diffusion of the Si vacancy along the (114)[1-10] symmetric tilt grain boundary in C11b WSi2 by RPBE (remark: not checked against measurements) => migration barrier in the easiest direction minus the bulk's, plus the segregation energy -1.72 eV
H segregant at the O-terminated Rh(111)/SiO₂(0001) coincidence interface (SiO₂ as α-quartz), one solute atom per 0.81 nm², with SiO₂ strained -1.5% and -1.5% to fit a 13:4 surface-cell match at 13.9° rotation by RPBE (remark: not checked against measurements; an idealized interface, with no sites tried inside the SiO2) => E_seg,min (from a bulk Rh interstitial site, negative if bound) -1.94 eV
amorphous Ga-Zn-O with Ga:Zn = 2:1, 14 O atoms (those within 4 Å of the defect) at an O vacancy holding one H (charge -1; as H on metal; the missing O was bonded to 3 Ga; nearest metals Ga at 1.2 Å, Ga at 1.8 Å, Ga at 2.8 Å, Ga at 2.9 Å and Zn at 3.5 Å) by r2SCAN meta-GGA (remark: not checked against measurements; a learned potential made the glass; metals trap two of the electrons; without the cell's charged background, about 0.2 eV higher per unit of positive charge) => mean O 1s ΔBE (initial state, same atoms, defective minus defect-free) -0.05 eV
α-quartz SiO2 [P3221], Zr on Si's site next to a vacancy of Si, net spin 1 μB at charge -1 and 0 μB at charge -2 by DD-r2SCAN (remark: the same atoms are lower as another defect; it has rearranged away from the named sites; such values missed their lab check) => vertical luminescence energy for conduction-band electron capture, initial defect charge -1 2.62 eV, optical ionization energy (vertical) for electron detrapping from charge -2 6.26 eV, classical (Franck-Condon) emission energy for radiative hole capture at charge -2 4.32 eV, vertical photoionisation energy for hole release from charge state -1 7.96 eV
Zr(CH3NCH2)(N(CH3)2)2Cp adsorbed on Al-terminated D023-ZrAl3(110) by r2SCAN+rVV10//rev-vdW-DF2 (remark: the same calculation in rev-vdW-DF2 missed its lab check) => formation energy referenced to solid Zr and gas-phase CH₄, NH₃ and H₂ 8.27 eV
the aqueous cleavage of the Cd-S bond of Cd(OH)(H2O)2-SH (a cluster model of CdS) by acid hydrolysis with H3O⁺, 3 further explicit waters, etchant at 1 mol/L, hydrolysis by ωB97M-V/SMD//B3LYP-D4 (remark: this method missed its lab check; includes the metal's uptake of water; the metal may hold too few waters) => Gibbs free energy of association of the separated reactants into the reactant complex at 25 °C -51.7 kJ/mol, Gibbs energy of the transition state relative to the separated reactants (2 Cd-O bonds form and Cd-S breaks, 25 °C) 1.5 kJ/mol, ΔG(separated reactants → product complex) at 25 °C -11.0 kJ/mol
clean Si(001)-(2×1) surface, band of the scissor of AsH2 bonded to Si (one mode per cell) at the reacting site after the step AsH3(g) → AsH2* + H* (at the two atoms of one dimer (bare Si and bare Ge)), cell area 2.4 nm² by rev-vdW-DF2 (remark: not checked against measurements; the product may have lower forms) => integrated IR absorption intensity per cell, polarised along the surface normal 0.3 km/mol
hafnium orthosilicate [I4₁/amd], interstitial Ti (Tiᵢ) by r2SCAN with HSE06 band edges (remark: a lower state may be missing; less sure for a partly filled d or f shell; the host's gap may be too narrow) => (2+/+) thermodynamic transition level above the valence band edge 4.75 eV, (2+/+) thermodynamic transition level below the conduction band edge 2.49 eV, (+/-) thermodynamic transition level above the valence band edge 5.47 eV, (+/-) thermodynamic transition level below the conduction band edge 1.78 eV, (-/2-) thermodynamic transition level above the valence band edge 5.75 eV, (-/2-) thermodynamic transition level below the conduction band edge 1.49 eV
monoclinic ZrO2 [P21/c], La on Zr's site next to N on O's site, in its lowest form at each charge by r2SCAN meta-GGA (remark: the supercell may bias an open shell's anisotropy; not checked against measurements) => biaxial strain coefficient of the formation energy ((001) plane, tensile strain positive) in charge state +1, Fermi energy at the valence-band maximum -291 meV/%, dE^f/dε under [100] uniaxial tension, charge state +1, E_F = E_V -126 meV/%
pristine InP(110), reaction As(CH3)3(g) → As(CH3)2* + CH3* (dissociative adsorption; As(CH3)2 goes to the P atom and CH3 to the In atom) at two bonded surface atoms (bare In and bare P), 1.47 nm² supercell by transition-state theory on rev-vdW-DF2//r2SCAN+rVV10 (remark: r2SCAN+rVV10 missed its lab check on barriers; a higher saddle may lie on the way; a lower path may exist) => log10 of the barrier-crossing rate in s⁻¹ per vacant site from the gas phase at 400 °C and 1 Torr -9.0, log10 of the barrier-crossing rate in s⁻¹ per vacant site from the gas phase at 550 °C and 1 Torr -7.0, log10 of the barrier-crossing rate in s⁻¹ per vacant site from the gas phase at 700 °C and 1 Torr -5.6, log10(k_f/s⁻¹) at 400 °C starting from the adsorbed pre-reaction complex -4.2, log10(k_f/s⁻¹) at 550 °C starting from the adsorbed pre-reaction complex -1.0, log10(k_f/s⁻¹) at 700 °C starting from the adsorbed pre-reaction complex 1.2
vacancy on the O sublattice at the 180° ferroelectric domain wall on (100) in polar orthorhombic (Pca2₁) HfO₂, DW type: tetragonal pattern conserved with no polar-layer offset, charge: +1, defect position in nonpolar parent cell: (0.25, 0.75, 0.25), site: 3-fold O, DW area per defect: 51 Å² by LDA on r2SCAN+rVV10 geometries (remark: not checked against measurements; the wall slides freely from some places; the fixed cell favours places midway through a step; uncorrected for its images' field, which can attract the wall) => defect–wall interaction energy, with attraction counted as positive 0.227 eV
Ta(NMe2)5 adsorbed on bare wurtzite ZnO(10-10), coverage 0.54 per nm², intact by HSE06-D3//r2SCAN+rVV10 (remark: not checked against measurements) => adsorbate binding energy E_b (more negative = stronger binding) -2.41 eV
Mo3Si [Pm-3n], Fe on Mo's site, rich limits set by the pure elements or spontaneous vacancies, ignoring other compounds by r2SCAN meta-GGA (remark: not checked against measurements) => solution energy of Fe under Mo-rich conditions, relative to bulk Fe 1.07 eV, solution energy of Fe under Si-rich conditions, relative to bulk Fe 0.63 eV
In-Ga-Zn oxide (amorphous, 2:3:1 metal atomic ratio), In atom (bonded to 4 O; to 5 O without the defect; 2.44 Å from the defect) at an O vacancy holding one H (charge +1; as H on metal; the missing O was bonded to 2 In and 2 Ga; nearest metals Ga at 1.9 Å, Ga at 2.2 Å, In at 2.4 Å, In at 2.4 Å and Zn at 3.5 Å) by LAK on r2SCAN geometries (remark: such values missed their lab check, which had only other elements; a learned potential made the glass) => ¹¹⁵In NQCC (C_Q) 399 MHz
In-Ga-Zn oxide (amorphous, 5:1:3 metal atomic ratio), In atom (neighbours O at 2.18, 2.19, 2.19, 2.21 and 2.23 Å; H at 1.96 Å; nearest metal In at 3.05 Å; 1.96 Å from the defect) at interstitial H (charge -1; as H on metal; nearest metals In at 2.0 Å, In at 2.0 Å, Zn at 2.6 Å, Zn at 3.0 Å and Ga at 3.2 Å) by HSE06 on r2SCAN geometries (remark: such values missed their lab check, which had only other elements; a learned potential made the glass; usually not the lowest form at this charge) => ¹¹⁵In NQCC (C_Q) 121 MHz, electric-field-gradient (EFG) asymmetry η 0.76
amorphous In-Zn-O with In:Zn = 1:1, O atom (bonded to 1 In and 3 Zn; 3.97 Å from the defect) at interstitial H (charge -1; as H on metal; nearest metals Zn at 1.6 Å, In at 1.9 Å, Zn at 2.2 Å, In at 3.2 Å and In at 3.2 Å) by HSE06 on r2SCAN geometries (remark: such values missed their lab check; a learned potential made the glass; usually not the lowest form at this charge; the sign means little, as η is near 1) => nuclear quadrupole coupling constant C_Q of ¹⁷O 1.72 MHz
polar orthorhombic (Pca21) ZrO2 with Y on 12.5% of the cation sites and compensating vacancies on 3.12% of the O sites, clamped to the polar phase's (111) plane at 0% biaxial strain, in its own lowest orientation, one quasi-random Zr28Y4O62 cell by r2SCAN+rVV10 (remark: not checked against measurements; a more distorted form of the stress-free polar phase is lower) => energy relative to the polar orthorhombic Pca2_1 film 0.0 meV per formula unit
normal spinel magnesium aluminum oxide, substitutional Ce on the Mg site (Ce_Mg) by r2SCAN meta-GGA => Bader charge on Ce for defect charge state q = +2 2.39 e, Bader charge on Ce for defect charge state q = +1 2.08 e, Bader charge on Ce for defect charge state q = 0 1.70 e
the reaction MoBr4* → MoBr3* + Br* on Si-terminated tetragonal MoSi2(112) precovered with 6.5 Br per nm², 1.24 nm² cell by rev-vdW-DF2 (remark: this method missed its lab check on clean surfaces' barriers; the layer has a lower arrangement that the search missed; the saddle has no imaginary mode on a rigid slab; the surface itself rearranges; the layer rearranges into a higher form than its reference, and a lower one may exist; getting through the layer probably has a higher barrier) => apparent activation barrier, referenced to the gas-phase reactant 0.97 eV
diamond(100)-2×1 with two H per dimer (one per atom) and an adsorbed HCl coverage of 1.0 nm⁻², 1.01 nm² surface cell by r2SCAN+rVV10 (remark: a rebuilt layer, which a real surface needn't reach; from a provisional projection) => baseline mean ICOHP per surviving C–C back bond, prior to modification, surface C that goes on to bond 1 added Cl -10.07 eV, avg. ICOHP (C–C back bonds, intact), after modification, surface C bound to 1 added Cl -10.03 eV
amorphous In-Zn-O with In:Zn = 2:1, H atom (neighbours In at 1.92 Å (which has 4 O), In at 2.03 Å (4 O); nearest O at 2.63 and 2.65 Å) at an O vacancy holding one H (charge +1; as H on metal; the missing O was bonded to 3 In and 1 Zn; nearest metals In at 2.1 Å, Zn at 2.4 Å, In at 2.6 Å, In at 2.7 Å and In at 3.0 Å) by r2SCAN meta-GGA (remark: such values missed their lab check, which had only other elements; a learned potential made the glass; includes a lasting rearrangement of the glass) => quadrupolar coupling C_Q(²H) 0.043 MHz, electric-field-gradient (EFG) asymmetry η 0.42
surface step TaCl₅* + Si* → TaCl₄* + SiCl* on the Si-terminated TaSi₂(101̄2) surface carrying 11.8 preadsorbed Si per nm², surface cell area 1.53 nm² by optB88-vdW//rev-vdW-DF2 (remark: the same calculation in rev-vdW-DF2 missed its lab check on clean surfaces' barriers; a ligand has nearly left the adsorbed molecule; the surface itself rearranges) => E_a relative to separately adsorbed reactants 0.67 eV
rutile germania [P4₂/mnm], Ga–Ga defect pair (Ga_Ge–Ga_Ge), most stable configuration of each charge state by r2SCAN meta-GGA (remark: the pair may not be bound; not checked against measurements) => minimum principal component of the elastic dipole tensor, charge state -2, Fermi level at the valence band maximum (positive for expansion) 9.8 eV, elastic dipole P_mid (intermediate eigenvalue, positive for outward expansion of the crystal), charge -2, E_F = VBM 10.4 eV, maximum eigenvalue of the elastic dipole tensor P_ij for q = -2 and E_F = E_VBM (positive = expansive) 12.5 eV
bare Ru(0001), band of the antisymmetric C-H stretch of CH3 bonded to three Ru (2 modes per cell) at the reacting site before the step Me* → CH2* + H* (earlier: Me is adsorbed alone), 1.0 nm² cell by rev-vdW-DF2 (remark: such values missed their lab check in r2SCAN+rVV10) => mean harmonic wavenumber weighted by IR intensity 2754 cm-1